First-principles data

| Crystal | Symmetry | System | Theory | Remark | Result |
|---|---|---|---|---|---|
| β-Ga₂O₃ | C2/m, no. 12 | Ge–Zn complex (Ge_Ga–Zn_Ga), charge +1, spin 1/2, on the Ga site with 4 O at a mean 1.84 Å and the Ga site with 4 O at a mean 1.84 Å, about C1 symmetry, nucleus: Ga with 6 O at 1.93 to 2.07 Å, 2.03 Å from the atom with the most spin | r2SCAN on HSE06 geometries | - | net spin within the atom's Voronoi cell -0.006 electrons |
| diamond cubic Si | Fd3̄m, no. 227 | Ga–Co complex (Ga_Si–Coᵢ), charge 0, spin 1, about C3v symmetry, nucleus: Si with 4 Si at 2.36 to 2.39 Å and 1 Co at 2.75 Å, 2.75 Å from the atom with the most spin, mean of 3 alike | hybrid DFT (HSE06) | - | net spin within the atom's Voronoi cell -0.008 electrons; integrated s spin density inside the atomic PAW sphere 0.002 electrons; l = 1 component of the spin population in the atom's PAW sphere -0.006 electrons; d-orbital spin population in the atom's PAW sphere 0.002 electrons |
| baddeleyite (ZrO₂) | - | Tc substitutional on Zr (Tc_Zr), charge +1, spin 1, about C1 symmetry, nucleus: Tc with 7 O at 1.92 to 2.17 Å, part of the defect and with the most spin | r2SCAN on HSE06 geometries | - | net spin within the atom's Voronoi cell 1.556 electrons |
| monoclinic HfO₂ | P2₁/c, no. 14 | Si–Sn complex (Si_Hf–Sn_Hf), charge +1, spin 1/2, about C1 symmetry, nucleus: Hf with 7 O at 2.04 to 2.21 Å, 2.18 Å from the atom with the most spin | PBEsol on HSE06 geometries | - | net spin within the atom's Voronoi cell -0.008 electrons |
| cubic Y₂O₃ | Ia3̄, no. 206 | N–N complex (N_O–N_O), charge +2, spin 1, about C2 symmetry, nucleus: Y with 4 O at 2.18 to 2.21 Å and 2 N at 2.36 Å, 2.36 Å from the atom with the most spin | DD-PBE0 on HSE06 geometries | - | net spin within the atom's Voronoi cell 0.066 electrons |
| HfZrO4 | Pc | Sc on Hf's site next to a vacancy of O, polar orthorhombic phase, Hf and Zr in alternate (001) planes, charge 0, spin 1/2, on the O site with 2 Hf and 1 Zr at a mean 2.11 Å, about C1 symmetry, nucleus: Sc with 6 O at 2.11 to 2.29 Å, part of the defect, 3.91 Å from the atom with the most spin | PBEsol on HSE06 geometries | - | net spin within the atom's Voronoi cell 0.194 electrons |
| C | Fd-3m | Cr on C's site, charge -1, spin 1/2, about D2d symmetry, nucleus: C with 3 C at 1.50 Å and 1 Cr at 1.78 Å, 1.78 Å from the atom with the most spin, mean of 4 alike | r2SCAN on HSE06 geometries | - | net spin within the atom's Voronoi cell -0.004 electrons |
| 4H-SiC | P63mc | B on Si's site next to Ge on Si's site, 4H polytype, charge 0, spin 1/2, on the hexagonal site of Si and the hexagonal site of Si, about C1 symmetry, nucleus: Si with 4 C at 1.86 to 1.90 Å, 1.86 Å from the atom with the most spin | PBEsol on HSE06 geometries | - | net spin within the atom's Voronoi cell 0.010 electrons |
| zinc-blende GaAs | F-43m | As on Ga's site next to a vacancy of Ga, charge 0, spin 1/2, about C1 symmetry, nucleus: As with 4 Ga at 2.45 to 2.47 Å, 4.05 Å from the atom with the most spin | r2SCAN on HSE06 geometries | probably depends on the cell's size | net spin within the atom's Voronoi cell 0.040 electrons |
| alpha-quartz SiO₂ | - | Mg–Li complex (Mg_Si–Liᵢ), charge +1, spin 1, about C2 symmetry, nucleus: Si with 4 O at 1.59 to 1.68 Å, 1.68 Å from the atom with the most spin, mean of 2 alike | DD-PBE0 on HSE06 geometries | the ground state is unsure | net spin within the atom's Voronoi cell -0.010 electrons |
| zincblende GaP | - | Hg substitutional on Ga (Hg_Ga), charge 0, spin 1/2, about Cs symmetry, nucleus: Ga with 4 P at 2.34 to 2.37 Å, 2.34 Å from the atom with the most spin, mean of 2 alike | PBEsol on HSE06 geometries | probably depends on the cell's size; sensitive to the k-mesh | net spin within the atom's Voronoi cell 0.005 electrons |
| hexagonal La2O3 | P-3m1 | F on O's site next to a vacancy of O, charge -1, spin 1, on the O site with 6 La at a mean 2.73 Å and the O site with 4 La at a mean 2.39 Å, about Cs symmetry, nucleus: La with 6 O at 2.38 to 2.85 Å, 3.68 Å from the atom with the most spin | DD-PBE0 on HSE06 geometries | - | net spin within the atom's Voronoi cell 0.107 electrons |